DFT results

[DFT-r2SCAN] Y3Ge5 (P-62m): magnetization M = 0.00 μB/atom
[a calculation of effective masses (r2SCAN on HSE06's structure, without spin-orbit coupling)] tetragonal double perovskite GaO₆SbSr₂: average hole effective mass (r2SCAN) = 1.75 m0, electron effective mass for density of states calculations = 0.30 m0, electron effective mass in the lightest direction = 0.28 m0, heaviest principal electron mass = 0.32 m0, vertical energy gap from the conduction band edge to the next band up = 3.88 eV, m*_DOS,h = 6.96 m0